According to HISS, a F–C defect pair (F_i–C_Si) in 4H-silicon carbide [P63mc, no. 186] (at the h site of Si, total magnetic moment 0 μ_B for q = +1 and 1 μ_B for q = 0) (remark: one charge is never the lowest (negative U); this method missed its lab check) has an E(+1/0) - E_VBM of 2.09 eV and an E_CBM - E(+1/0) of 1.59 eV.
According to r2SCAN, Sn on Hf's site next to interstitial H in monoclinic HfO2 [P21/c] (net spin 0 μB at charge -1 and 1 μB at charge -2, in a metastable form at charge -1) (remark: one charge is never the lowest (negative U); the pair isn't bound at some charges; this method missed its lab check) has an E(-1/-2) - E_VBM of 4.15 eV and an E_CBM - E(-1/-2) of 0.44 eV.
According to DD-r²SCAN, As incorporated on the Al sublattice (AsAl) in sapphire (alumina) (spin state with total moment 1 μB for defect charge -3 and 0 μB for defect charge -4, metastable form of the defect at charge -4) (remark: one charge is never the lowest (negative U); an unsure charge correction) has an E(-3/-4) - E_VBM of 8.49 eV and an E_CBM - E(-3/-4) of 1.65 eV.
According to HSE06, a Ge–C defect pair (GeSi–CO) in α-quartz silica (minimum-energy configuration at every charge state) (remark: its two charges lie on unlike sites or axes; not checked against measurements) has an E(-1/-2) - E_VBM of 5.70 eV, a pressure coefficient of ε(-1/-2) − E_V of -23 meV/GPa and a pressure dependence of the (-1/-2) level depth below E_C, d(E_C − E_T)/dP of 128 meV/GPa.
According to DD-r²SCAN, C on Si's site next to interstitial Cl in diamond cubic Si [Fd-3m] (net spin 1 μB at charge 0 and 0 μB at charge -1, in a metastable form at charge -1) (remark: one charge would lose its carrier to a band) has an E(0/-1) - E_VBM of 1.19 eV and an E_CBM - E(0/-1) of -0.04 eV.